First-principles data

* AlIn₂Sb₃ (Fmmm): DFT (r2SCAN) volume per atom 27 Å³ per atom
* Co₂Pt₂Mo₃Ta (Fmm2): optB88-vdW density of states within about 0.2 eV of the Fermi energy 0.708 states/eV per atom
* Al₆Ga₂Rh (P-62m): hybrid DFT (HSE06) (remark: without LO-TO splitting) top zone-centre optical mode 314 cm^-1
* C₁₀Br₂₂ (P-1): PBEsol+D3 density of states within about 0.4 eV of the Fermi energy 0.160 states/eV per atom
* PbZrMg₂O₆ (R3): HLE17 (remark: doubtful) hole conductivity effective mass (directional harmonic mean) 2.476 m₀
* ZnRb₂S₂ (Ibam): PET-OMAD-S (machine-learned potential) formation energy -1.1 eV per atom
* Y₂ZnCu₂S₅ (Cm): WC computed smallest valence-to-conduction band gap at the same k-point 1.380 eV
* Pt₃Ti₂ZrSi₃ (P3m1), biaxial ε∥ = +1%, (0001) plane: hybrid DFT (HSE06) computed bandgap energy 1.7 eV